DFT results

| Compound | System | Method | Remark | Result |
|---|---|---|---|---|
| unmodified Cu2O (111) surface | ordered monolayer of the alcohol C10H5F17O (R-OH → RO* + H*, R = 1H,1H,2H,2H-perfluorodecyl, H* on a surface anion), packing density 2.15 molecules/nm², 2 per supercell | r2SCAN+rVV10 on rev-vdW-DF2 geometries | this kind of calculation missed its lab check; such changes were mostly too negative; a non-stoichiometric surface may be more stable; protons moved, so the layer isn't quite the equation's product; includes a rearrangement of the surface | Φ_coated − Φ_uncoated (step in E_vac at zero band bending) -1.04 eV |
| clean monoclinic ZrO2(-111) | ordered monolayer of the phosphonic acid C2H7O3P (R-PO(OH)2 → RPO3H* + H*, R = ethyl, H* on a surface anion), packing density 4.51 molecules/nm², 2 per supercell | rev-vdW-DF2 | this kind of calculation missed its lab check; such changes were mostly too negative; a proton has passed between the heads, so the equation gives their average form | Φ_coated − Φ_uncoated (step in E_vac at zero band bending) -1.14 eV |
| clean α-Al2O3(0001) surface | ordered monolayer of the phosphonic acid C10H6F17O3P (R-PO(OH)2 → RPO3H* + H*, R = 1H,1H,2H,2H-perfluorodecyl, H* on a surface anion), packing density 2.04 molecules/nm², 2 per supercell | r2SCAN+rVV10 on rev-vdW-DF2 geometries | this kind of calculation missed its lab check; such changes were mostly too negative; protons moved, so the layer isn't quite the equation's product; includes a rearrangement of the surface | Φ_coated − Φ_uncoated (step in E_vac at zero band bending) 0.27 eV |
| bare rutile TiO2(110) | ordered monolayer of the thiol C8H18S (R-SH → RS* + H*, R = octyl, H* on a surface anion), packing density 3.49 molecules/nm², 2 per supercell | rev-vdW-DF2 | this kind of calculation missed its lab check; sensitive to the slab's thickness; such changes were mostly too negative; protons moved, so the layer isn't quite the equation's product | Φ_coated − Φ_uncoated (step in E_vac at zero band bending) -1.18 eV |
| pristine Mo(110) | ordered monolayer of the carboxylic acid C12H24O2 (R-COOH → RCOO* + ½ H2, R = undecyl), packing density 4.77 molecules/nm², 1 per supercell | r2SCAN+rVV10 on rev-vdW-DF2 geometries | this kind of calculation missed its lab check; such changes were mostly too negative; a carboxylate has bent over, and binds through its carbon too | ΔWF upon coating -0.85 eV |
| pristine W(110) | ordered monolayer of the thiol C6H6S (R-SH → RS* + ½ H2, R = phenyl), packing density 4.04 molecules/nm², 2 per supercell | optB88-vdW on rev-vdW-DF2 geometries | this kind of calculation missed its lab check; such changes were mostly too negative; noisy by about 0.05 eV | ΔWF upon coating -1.87 eV |
| pristine Co(0001) | ordered monolayer of the sulfonic acid C18H38O3S (R-SO3H → RSO3* + ½ H2, R = octadecyl), packing density 3.81 molecules/nm², 1 per supercell | rev-vdW-DF2 | this kind of calculation missed its lab check; such changes were mostly too negative | ΔWF upon coating -0.53 eV |
| clean monoclinic HfO2(-111) | ordered monolayer of the sulfonic acid C6H6O3S (R-SO3H → RSO3* + H*, R = phenyl, H* on a surface anion), packing density 2.29 molecules/nm², 1 per supercell | optB88-vdW on rev-vdW-DF2 geometries | this kind of calculation missed its lab check; such changes were mostly too negative | Φ_coated − Φ_uncoated (step in E_vac at zero band bending) -0.46 eV |
| pristine Ru(0001) | ordered monolayer of the alcohol C12H26O (R-OH → RO* + ½ H2, R = dodecyl), packing density 3.97 molecules/nm², 1 per supercell | rev-vdW-DF2 | this kind of calculation missed its lab check; such changes were mostly too negative | ΔWF upon coating -2.04 eV |
| pristine Cu(111) | ordered monolayer of the carboxylic acid C3H6O2 (R-COOH → RCOO* + ½ H2, R = ethyl), packing density 4.55 molecules/nm², 1 per supercell | optB88-vdW on rev-vdW-DF2 geometries | this kind of calculation missed its lab check; such changes were mostly too negative; noisy by about 0.05 eV | ΔWF upon coating -1.02 eV |
| bare monoclinic WO3(001) | ordered monolayer of the amine C10H6F17N (R-NH2 → RNH2*, R = 1H,1H,2H,2H-perfluorodecyl), 1.84 molecules per nm², 1 per cell | optB88-vdW on rev-vdW-DF2 geometries | this kind of calculation missed its lab check; such changes were mostly too negative | Φ_coated − Φ_uncoated (step in E_vac at zero band bending) -0.51 eV |
| α-quartz SiO2(0001) with 9.7 geminal silanols per nm² | ordered monolayer of the aminosilane C22H49NSi (O-H* + R-SiMe2(NMe2) → O-SiMe2R* + HNMe2, R = octadecyl), 2.44 molecules per nm², 2 per cell | optB88-vdW on rev-vdW-DF2 geometries | this kind of calculation missed its lab check; such changes were mostly too negative | Φ_coated − Φ_uncoated (step in E_vac at zero band bending) -0.97 eV |
| bare wurtzite ZnO(10-10) | ordered monolayer of the thiol C8H18S (R-SH → RS* + H*, R = octyl, H* on a surface anion), packing density 2.98 molecules/nm², 1 per supercell | BEEF-vdW on rev-vdW-DF2 geometries | this kind of calculation missed its lab check; such changes were mostly too negative | Φ_coated − Φ_uncoated (step in E_vac at zero band bending) -1.12 eV |
| bare TiN(100) | ordered monolayer of the thiol C4H10S (R-SH → RS* + ½ H2, R = butyl), 4.48 molecules per nm², 2 per cell | rev-vdW-DF2 | this kind of calculation missed its lab check; such changes were mostly too negative | ΔWF upon coating 0.86 eV |